With CCSD(T)//ωB97X-D3(BJ), we obtain for the gas-phase addition WOCl4 + HF → W(OH)Cl4F (remark: not checked against measurements) a ΔH of reaction at 298 K of 23.8 kJ/mol. With PW6B95-D3(BJ)//ωB97X-D3(BJ), we obtain for the gas-phase protolysis SnCl4 + CH3CH2OH → Sn(CH3CH2O)Cl3 + HCl a ΔH of reaction at 298 K of 48.9 kJ/mol. Calculations on the gas-phase ligand exchange AlH(CH3)2 + Si(CH3)3(N(CH3)2) → Al(N(CH3)2)(CH3)2 + SiH(CH3)3 with PBE0-D3(BJ)//ωB97X-D3(BJ) (remark: not checked against measurements) yield a ΔH of reaction at 298 K of -40.4 kJ/mol. With r2SCAN-D4//ωB97X-D3(BJ), we obtain for the protolytic cleavage of a ligand from IrCl(CO)3 by HN(CH3)2 yielding Ir(N(CH3)2)(CO)3 and HCl in the gas phase (remark: the same calculation in ωB97M-V missed its lab check on transition metals' reaction enthalpies) a ΔH of reaction at 298 K of 75.4 kJ/mol. Calculations on the protolytic elimination of HI from Ta(CH3O)2I3 + CH3OH to form Ta(CH3O)3I2 in the gas phase with PW6B95-D3(BJ)//ωB97X-D3(BJ) (remark: the same calculation in ωB97M-V missed its lab check on transition metals' reaction enthalpies) yield a ΔH of reaction at 298 K of -14.7 kJ/mol. Calculations on the O-atom transfer IrCl(CO)3(g) + N2O(g) → IrOCl(CO)3(g) + N2(g) with PBE0-D3(BJ)//ωB97X-D3(BJ) (remark: the same calculation in ωB97M-V missed its lab check on transition metals' reaction enthalpies; a species has a lower, rearranged form) yield a ΔH of reaction at 298 K of 34.5 kJ/mol. With r2SCAN-D4//ωB97X-D3(BJ), we obtain for the protolytic elimination of CH4 from AlH(CH3)2 + H2O2 to form AlH(CH3)(OOH) in the gas phase a ΔH of reaction at 298 K of -164.3 kJ/mol. With CCSD(T)//ωB97X-D3(BJ), we obtain for the gas-phase oxidative-addition pathway from Pt(CH3)2(CO)2 + H2O to PtH(CH3)2(OH)(CO)2 (remark: the same calculation in ωB97M-V missed its lab check on transition metals' reaction enthalpies; the path may end in a higher isomer of the product) a ΔH of reaction at 298 K of 126.2 kJ/mol. With ωB97M-V//ωB97X-D3(BJ), we obtain for the reaction of Ta(N(CH3)2)5 with Si2H6 in the gas phase to give TaH(N(CH3)2)4 and CH3N(CH3)SiH2SiH3 (remark: not checked against measurements) a ΔH of reaction at 298 K of 24.3 kJ/mol, a ΔG of reaction at 100 °C and 1 bar of 5.9 kJ/mol, a ΔG of reaction at 200 °C and 1 bar of 2.0 kJ/mol, a ΔG of reaction at 300 °C and 1 bar of -1.8 kJ/mol and a ΔG of reaction at 400 °C and 1 bar of -5.5 kJ/mol. With PW6B95-D3(BJ)//ωB97X-D3(BJ), we obtain for the gas-phase insertion TiF4 + SiHCl → Ti(SiHClF)F3 (remark: the same calculation in ωB97M-V missed its lab check on transition metals' reaction enthalpies) a ΔH of reaction at 298 K of -125.6 kJ/mol. Calculations on the gas-phase abstraction pathway from WBr5 + SiCl3 to WBr4 + SiBrCl3 with r2SCAN-D4//ωB97X-D3(BJ) (remark: the same calculation in ωB97M-V missed its lab check on transition metals' reaction enthalpies; strong spin-orbit coupling is left out) yield a ΔH of reaction at 298 K of -179.2 kJ/mol. Calculations on the gas-phase oxidative-addition pathway from Ru(C6H6) + HF to RuH(C6H6)F with PBE0-D3(BJ)//ωB97X-D3(BJ) (ωB97X-V for some structures) (remark: the same calculation in ωB97M-V missed its lab check on transition metals' reaction enthalpies) yield a ΔH of reaction at 298 K of -150.3 kJ/mol. With PW6B95-D3(BJ)//ωB97X-D3(BJ), we obtain for the protolytic elimination of CH4 from WH2(CH3)4 + H2 to form WH3(CH3)3 in the gas phase (remark: the same calculation in ωB97M-V missed its lab check on transition metals' reaction enthalpies) a ΔH of reaction at 298 K of -73.7 kJ/mol. With r2SCAN-D4//ωB97X-D3(BJ), we obtain for the gas-phase formation of HfH3F and SiH3F from HfH2F2 and SiH4 via ligand exchange (remark: not checked against measurements) a ΔH of reaction at 298 K of 126.0 kJ/mol. With PW6B95-D3(BJ)//ωB97X-D3(BJ), we obtain for the homogeneous gas reaction Ti(CH3)Cl3 + SiCl2 → Ti(SiCl2CH3)Cl3 (bond insertion) (remark: the same calculation in ωB97M-V missed its lab check on transition metals' reaction enthalpies) a ΔH of reaction at 298 K of -153.6 kJ/mol. With ωB97M-V//ωB97X-D3(BJ), we obtain for the gas-phase formation of CuCl and Al(CH3)2I from CuI and Al(CH3)2Cl via ligand exchange (remark: not checked against measurements) a ΔH of reaction at 298 K of 55.6 kJ/mol, a ΔG of reaction at 100 °C and 1 bar of 55.5 kJ/mol, a ΔG of reaction at 200 °C and 1 bar of 55.6 kJ/mol, a ΔG of reaction at 300 °C and 1 bar of 55.7 kJ/mol and a ΔG of reaction at 400 °C and 1 bar of 55.7 kJ/mol. With r2SCAN-D4//ωB97X-D3(BJ), we obtain for the gas-phase formation of SiBr3Cl and BBrCl2 from SiBr4 and BCl3 via ligand exchange (remark: not checked against measurements) a ΔH of reaction at 298 K of 5.3 kJ/mol. Calculations on the protolytic elimination of HF from NbF5 + PH3 to form Nb(PH2)F4 in the gas phase with r2SCAN-D4//ωB97X-D3(BJ) (remark: the same calculation in ωB97M-V missed its lab check on transition metals' reaction enthalpies) yield a ΔH of reaction at 298 K of 123.9 kJ/mol. With ωB97M-V//ωB97X-D3(BJ), we obtain for the gas-phase formation of SnH2Cl2 and BH2Cl from SnHCl3 and BH3 via ligand exchange (remark: not checked against measurements) a ΔH of reaction at 298 K of -21.9 kJ/mol, a ΔG of reaction at 100 °C and 1 bar of -28.3 kJ/mol, a ΔG of reaction at 200 °C and 1 bar of -30.1 kJ/mol, a ΔG of reaction at 300 °C and 1 bar of -31.9 kJ/mol and a ΔG of reaction at 400 °C and 1 bar of -33.8 kJ/mol. With ωB97M-V//ωB97X-D3(BJ), we obtain for the gas-phase ligand exchange Cu(hfac)(cod) + BH3 → CuH(cod) + BH2OC(CF3)(CHC(CF3)(O)) (cod: 1,5-cyclooctadiene, hfac: hexafluoroacetylacetonate) (remark: not checked against measurements) a ΔH of reaction at 298 K of 29.1 kJ/mol, a ΔG of reaction at 100 °C and 1 bar of 13.5 kJ/mol, a ΔG of reaction at 200 °C and 1 bar of 8.4 kJ/mol, a ΔG of reaction at 300 °C and 1 bar of 3.2 kJ/mol and a ΔG of reaction at 400 °C and 1 bar of -2.1 kJ/mol. With PW6B95-D3(BJ)//ωB97X-D3(BJ), we obtain for the gas-phase oxidative addition NbCp(CO)3 + SiH2Cl2 → NbH(SiHCl2)Cp(CO)3 (remark: the same calculation in ωB97M-V missed its lab check on transition metals' reaction enthalpies) a ΔH of reaction at 298 K of -131.8 kJ/mol. Calculations on the gas-phase ligand exchange Co(tmeda)Cl2 + Al(CH3)3 → Co(tmeda)(CH3)Cl + Al(CH3)2Cl (tmeda: tetramethylethylenediamine) with r2SCAN-D4//ωB97X-D3(BJ) (remark: not checked against measurements) yield a ΔH of reaction at 298 K of 24.4 kJ/mol. With ωB97M-V//ωB97X-D3(BJ), we obtain for the gas-phase formation of GaH3 and SiH3CH2CH3 from GaH2(C2H5) and SiH4 via ligand exchange (remark: not checked against measurements) a ΔH of reaction at 298 K of -12.1 kJ/mol, a ΔG of reaction at 100 °C and 1 bar of -11.7 kJ/mol, a ΔG of reaction at 200 °C and 1 bar of -11.7 kJ/mol, a ΔG of reaction at 300 °C and 1 bar of -11.9 kJ/mol and a ΔG of reaction at 400 °C and 1 bar of -12.0 kJ/mol. With PBE0-D3(BJ)//ωB97X-D3(BJ), we obtain for the reaction NiCl2 + CH3C(O)OH → Ni(CH3C(O)O)Cl + HCl in the gas phase (remark: the same calculation in ωB97M-V missed its lab check on transition metals' reaction enthalpies) a ΔH of reaction at 298 K of -0.8 kJ/mol. With CCSD(T)//ωB97X-D3(BJ), we obtain for the protolytic elimination of HCl from ScCl3 + CH3SH to form Sc(CH3S)Cl2 in the gas phase (remark: the same calculation in ωB97M-V missed its lab check on transition metals' reaction enthalpies) a ΔH of reaction at 298 K of 73.3 kJ/mol. Calculations on the gas-phase ligand exchange NiCl2 + SiH3N(CH3)2 → Ni(N(CH3)2)Cl + SiH3Cl with CCSD(T)//ωB97X-D3(BJ) (remark: not checked against measurements; a large T1 diagnostic) yield a ΔH of reaction at 298 K of 15.2 kJ/mol. With CCSD(T)//ωB97X-D3(BJ), we obtain for the gas-phase ligand exchange SnCl2 + BBr3 → SnBrCl + BBr2Cl (remark: not checked against measurements) a ΔH of reaction at 298 K of -20.3 kJ/mol. Calculations on the gas-phase oxidative-addition pathway from Ir(CH2CHCH2)(CO)2 + H2O to IrH(CH2CHCH2)(OH)(CO)2 with ωB97M-V//ωB97X-D3(BJ) (remark: this method missed its lab check on transition metals' reaction enthalpies) yield a ΔH of reaction at 298 K of 22.3 kJ/mol, a ΔG of reaction at 100 °C and 1 bar of 80.5 kJ/mol, a ΔG of reaction at 200 °C and 1 bar of 95.8 kJ/mol, a ΔG of reaction at 300 °C and 1 bar of 111.0 kJ/mol and a ΔG of reaction at 400 °C and 1 bar of 125.9 kJ/mol. Calculations on the protolytic elimination of HCl from MoOCl4 + HBr to form MoOBrCl3 in the gas phase with ωB97M-V//ωB97X-D3(BJ) (remark: this method missed its lab check on transition metals' reaction enthalpies) yield a ΔH of reaction at 298 K of -2.7 kJ/mol, a ΔG of reaction at 100 °C and 1 bar of -6.7 kJ/mol, a ΔG of reaction at 200 °C and 1 bar of -7.6 kJ/mol, a ΔG of reaction at 300 °C and 1 bar of -8.6 kJ/mol and a ΔG of reaction at 400 °C and 1 bar of -9.6 kJ/mol. With PBE0-D3(BJ)//ωB97X-D3(BJ), we obtain for the gas-phase protolysis Co(tmeda)Cl2 + HN(CH3)2 → Co(N(CH3)2)(tmeda)Cl + HCl (tmeda: tetramethylethylenediamine) (remark: the same calculation in ωB97M-V missed its lab check on transition metals' reaction enthalpies) a ΔH of reaction at 298 K of 132.6 kJ/mol. With PBE0-D3(BJ)//ωB97X-D3(BJ), we obtain for the gas-phase abstraction WH2Cp2 + O → WHCp2 + OH (remark: the same calculation in ωB97M-V missed its lab check on transition metals' reaction enthalpies; strong spin-orbit coupling is left out) a ΔH of reaction at 298 K of -126.6 kJ/mol. Calculations on the gas-phase abstraction pathway from Al(CH3)2Cl + GeH3 to Al(CH3)2 + GeH3Cl with CCSD(T)//ωB97X-D3(BJ) yield a ΔH of reaction at 298 K of 107.3 kJ/mol.